rVV10 gives Sr2SCl2 (P-3m1) (remark: doubtful: it relaxed to a cell whose proportions differ from the given one's by over 8%) an electron effective mass of 0.58 electron masses.